{"compound": "Ni2Si", "space_group": "Pnma", "system": "added Pd atom, having taken the site of one Ni, which it pushed off", "method": "DFT (r2SCAN)", "Pd Bader charge [e]": -0.44, "magnetic moment on the Pd atom [Bohr magnetons]": 0, "defect relaxation volume [Å^3]": 22.8, "shortest Pd-Si interatomic distance [Å]": 2.41, "shortest Pd-Ni interatomic distance [Å]": 2.64}
{"compound": "amorphous Zr41Si11N48 with one added Pd atom", "system": "relaxed from the largest voids, mean over sites", "method": "DFT (r2SCAN)", "remark": "a learned potential made the glass", "Bader charge of Pd at the transition state of the easiest hop [e]": -0.52, "Bader volume of Pd at the saddle point of the lowest-barrier hop [Å^3]": 21.6, "μ(Pd) at the saddle point, lowest-barrier hop [Bohr magnetons]": 0, "nearest-neighbor distance of Pd at the saddle point of the lowest-barrier hop [Å]": 2.23}
{"compound": "amorphous W2C with one added Pd atom", "system": "relaxed from the largest voids, mean over sites", "method": "DFT (r2SCAN)", "remark": "a learned potential made the glass", "Bader charge of Pd at its equilibrium site [e]": -0.43, "Bader volume of Pd at its equilibrium site [Å^3]": 15.2, "magnetic moment of Pd at rest [Bohr magnetons]": 0, "relaxed NN distance around Pd [Å]": 2.17}
{"compound": "HfC", "space_group": "Fm-3m", "system": "Pd diffusion via vacancies, on Hf's site, paired with a vacancy of Hf", "method": "DFT (r2SCAN)", "Bader charge on Pd in the most stable configuration [e]": -0.10, "magnetic moment of Pd in the lowest-energy state [Bohr magnetons]": 0, "relaxation volume in the lowest-energy state [Å^3]": -5.8, "shortest Pd-C distance in the lowest-energy state [Å]": 2.25}